DFT results

At the rVV10 level, Bi₂S₃Sb₂ (R3̄m, No. 166) shows a bulk modulus of 41 GPa.
At the HSEsol+SOC level, Cu₃LiTe₄Ti (P4̄3m, No. 215) shows a bulk modulus of 41 GPa.
At the DFT (PBEsol) level, Bi₃Fe₂Pd₂SbZr₄ (C2, No. 5) shows a bulk modulus of 130 GPa.
According to DFT (PBEsol), CuNbRu₂ (P4/mmm, No. 123) has a bulk modulus of 258 GPa.
According to rVV10, AsI₄Sb₃Te₄ (Cm, No. 8) has a bulk modulus of 22 GPa.
According to DFT (PBEsol), Ni₂PdSn₄ (R3̄m, No. 166) has a bulk modulus of 113 GPa.
According to DFT (PBEsol), BaAg2Si2 (I4/mmm) has a bulk modulus of 78 GPa.
At the DFT (PBEsol) level, N₃TaTiV (P6̄, No. 174) shows a bulk modulus of 293 GPa.